First-principles data

hybrid DFT (HSE06) run on wurtzite AlN (P63mc), Li on Al's site next to Mg on Al's site, charge 0, spin 3/2, about Cs symmetry, nucleus: N with 3 Al at 1.86 to 1.87 Å and 1 Li at 2.03 Å, 3.08 Å from the atom with the most spin finished: isotropic part of the nitrogen-14 hyperfine tensor = 5.72 MHz, ¹⁴N dipolar HFCC A_dip (A∥ = A_iso + 2A_dip) = 2.48 MHz, ¹⁴N NQCC = 0.80 MHz, EFG asymmetry parameter η = 0.04, atomic spin population (Voronoi partitioning) = 0.196 electrons, integrated s spin density inside the atomic PAW sphere = 0.009 electrons
DD-PBE0 on HSE06 geometries run on h-BN (P63/mmc), defect pair of a substitutional beryllium impurity at the boron site and antisite boron on the nitrogen sublattice (Be_{B}–B_{N}), at the measured lattice, charge 0, spin 1/2, about Cs symmetry, nucleus: N with 3 B at 1.41 to 1.46 Å, 2.66 Å from the atom with the most spin, mean of 2 alike finished: isotropic part of the nitrogen-14 hyperfine tensor = 0.85 MHz, ¹⁴N dipolar HFCC A_dip (A∥ = A_iso + 2A_dip) = 1.62 MHz, atomic spin population (Voronoi partitioning) = 0.029 electrons
DD-PBE0 on HSE06 geometries run on GaN, substitutional manganese impurity at the gallium site (Mn_{Ga}), charge +1, spin 3/2, about Cs symmetry, nucleus: N with 1 Mn at 1.88 Å and 3 Ga at 2.00 to 2.01 Å, 1.88 Å from the atom with the most spin finished: isotropic part of the nitrogen-14 hyperfine tensor = -3.24 MHz, ¹⁴N dipolar HFCC A_dip (A∥ = A_iso + 2A_dip) = -2.08 MHz, ¹⁴N NQCC = 1.29 MHz, atomic spin population (Voronoi partitioning) = -0.070 electrons